Simulation summary

Q: What does PBE+D3(BJ) give for the Sb_{W} defect (site 2 of 2) in NbW2MoSe8 (niobium tungsten molybdenum selenide) (space group Pmm2, orthorhombic) (1 out of 4)?
A: The average DOS within approximately ±0.4 eV of the Fermi level is 0.261 states/eV per atom.

Q: What does PW91+SOC give for InSb (indium antimonide) (space group P4/mmm, tetragonal)?
A: The average DOS within approximately ±0.4 eV of the Fermi level is 0.579 states/eV per atom.

Task: estimate the DFT-PBEsol result for A15 Mo3Os.
Answer: average DOS within approximately ±0.4 eV of the Fermi level 0.965 states/eV per atom

Task: estimate the DFT-PBEsol result for a neutral Co-on-Ni antisite in CoNiCu (space group P3m1) (27-atom cell).
Answer: average DOS within approximately ±0.4 eV of the Fermi level 1.024 states/eV per atom, spin polarisation near the Fermi level -61.86 %, total spin moment per cell 20.12 Bohr magnetons and largest local magnetic moment (spin contribution) 1.676 Bohr magnetons

Task: estimate the DFT-PBE result for a two-dimensional (2D) nanosheet of MnPTe3 (remark: doubtful).
Answer: average DOS within approximately ±0.4 eV of the Fermi level 0.487 states/eV per atom

Q: What does DFT (LDA) give for Ta2SSe3 (space group R3m, rhombohedral) (remark: doubtful)?
A: The average DOS within approximately ±0.4 eV of the Fermi level is 0.632 states/eV per atom.

Task: estimate the WC result for NbMoCN (space group P3m1, trigonal).
Answer: average DOS within approximately ±0.4 eV of the Fermi level 0.369 states/eV per atom

Q: What does DFT-PBEsol give for TaMoCo2 (space group Cmmm)?
A: The average DOS within approximately ±0.4 eV of the Fermi level is 0.960 states/eV per atom.

Q: What does DFT-PBE give for TaNb2V3N6 (space group P-6)?
A: The average DOS within approximately ±0.4 eV of the Fermi level is 0.247 states/eV per atom.

Q: What does DFT-PBEsol give for Ru3Ga (space group P63/mmc)?
A: The average DOS within approximately ±0.4 eV of the Fermi level is 1.290 states/eV per atom.

Task: estimate the DFT-r2SCAN result for hexagonal HfB2.
Answer: average DOS within approximately ±0.4 eV of the Fermi level 0.080 states/eV per atom

Q: What does PBE+D3(BJ) give for the As_{S} defect (site 2 of 3) in TaMoS3Se (space group P3m1, trigonal) (8.33% As-doped) (remark: doubtful)?
A: The average DOS within approximately ±0.4 eV of the Fermi level is 0.466 states/eV per atom.

Task: estimate the DFT-PBEsol result for the In_{Li} defect in LiFeAs (lithium iron arsenide) (space group P4/nmm, tetragonal) (1 out of 8).
Answer: average DOS within approximately ±0.4 eV of the Fermi level 0.613 states/eV per atom, total spin moment per cell 0.020 Bohr magnetons and largest local magnetic moment (spin contribution) 0.003 Bohr magnetons

Task: estimate the DFT-PBEsol result for Cd substituting for Sb in rhombohedral Sb (space group R-3m) (1 in 32).
Answer: average DOS within approximately ±0.4 eV of the Fermi level 0.322 states/eV per atom

Q: What does DFT-PBEsol give for intermetallic Pt2AuAg (space group P2/m, monoclinic)?
A: The average DOS within approximately ±0.4 eV of the Fermi level is 0.541 states/eV per atom.

Q: What does DFT-r2SCAN give for intermetallic KIn2Ga2 (space group I4/mmm, tetragonal)?
A: The average DOS within approximately ±0.4 eV of the Fermi level is 0.288 states/eV per atom.

Q: What does DFT-r2SCAN give for the neutral V_{C} defect (next to 1 Nb and 3 Si) in NbSiC2 (space group R3m, rhombohedral) (28-atom simulation cell)?
A: The average DOS within approximately ±0.4 eV of the Fermi level is 0.372 states/eV per atom.

Task: estimate the TPSS result for Ga substituting for Ge in GeSi3C3Sn (space group P3m1) (1 in 4) (remark: doubtful).
Answer: average DOS within approximately ±0.4 eV of the Fermi level 0.135 states/eV per atom

Task: estimate the DFT (LDA) result for the As_{S} defect (site 2 of 5) in Ti3S5Se (space group P3m1, trigonal) (1 out of 20).
Answer: average DOS within approximately ±0.4 eV of the Fermi level 0.302 states/eV per atom

Task: estimate the DFT-PBEsol result for the Br_{Se} defect in a sheet of TaWS3Se (25% Br-doped).
Answer: average DOS within approximately ±0.4 eV of the Fermi level 0.382 states/eV per atom

Task: estimate the DFT-PBEsol result for intermetallic FeAu7 (space group I4/mmm, tetragonal).
Answer: average DOS within approximately ±0.4 eV of the Fermi level 0.714 states/eV per atom and largest local magnetic moment (spin contribution) 3.108 Bohr magnetons

Task: estimate the DFT-r2SCAN result for N substituting for O (site 1 of 6) in NbV3O8 (space group Pmm2) (12.5% N).
Answer: average DOS within approximately ±0.4 eV of the Fermi level 0.281 states/eV per atom, spin polarisation near the Fermi level 36.88 %, total spin moment per cell 1.577 Bohr magnetons and largest local magnetic moment (spin contribution) 0.892 Bohr magnetons

Q: What does DFT-PBE give for WMo3N4 (tungsten molybdenum nitride) (space group P-6m2, hexagonal)?
A: The average DOS within approximately ±0.4 eV of the Fermi level is 0.427 states/eV per atom.

Q: What does DFT-r2SCAN give for the Pt_{Co} defect in CoCuSi2 (cobalt copper silicide) (space group Pmc21, orthorhombic) (25% Pt-doped)?
A: The average DOS within approximately ±0.4 eV of the Fermi level is 0.310 states/eV per atom.

Q: What does rev-vdW-DF2 give for the In_{Sb} defect (site 2 of 2) in PtBiSb (platinum bismuth antimonide) (space group R3, rhombohedral) (1 out of 8)?
A: The average DOS within approximately ±0.4 eV of the Fermi level is 0.343 states/eV per atom.

Q: What does DFT-PBEsol give for the S_{C} defect (site 2 of 2) in Hf4C3N (space group R-3m, rhombohedral) (1 out of 12)?
A: The average DOS within approximately ±0.4 eV of the Fermi level is 0.206 states/eV per atom.

Task: estimate the DFT (LDA) result for Ga substituting for Si (next to 1 Ge and 3 Sn) in Sn2GeSi (space group P3m1) (1 in 8).
Answer: average DOS within approximately ±0.4 eV of the Fermi level 0.129 states/eV per atom

Q: What does DFT-PBE give for the neutral V_{W} defect (next to 5 Mo and 3 W) in intermetallic W3Mo5 (space group C2/m, monoclinic) (32-atom simulation cell)?
A: The average DOS within approximately ±0.4 eV of the Fermi level is 0.579 states/eV per atom.

Q: What does DFT (LDA) give for a neutral Si vacancy (next to 3 C) in CSi3 (space group P3m1) (36-atom cell)?
A: The average DOS within approximately ±0.4 eV of the Fermi level is 0.137 states/eV per atom.

Q: What does optB88-vdW give for NbWS2Se2 (space group Pmm2, orthorhombic) (remark: doubtful)?
A: The average DOS within approximately ±0.4 eV of the Fermi level is 0.444 states/eV per atom.

Task: estimate the DFT-PBEsol result for the Ni_{Ag} defect (next to 12 Ag) in intermetallic LiAg7 (space group Fm-3m, cubic) (1 out of 28).
Answer: average DOS within approximately ±0.4 eV of the Fermi level 0.311 states/eV per atom

Task: estimate the DFT-r2SCAN result for pyrite-type SiP2.
Answer: average DOS within approximately ±0.4 eV of the Fermi level 0.104 states/eV per atom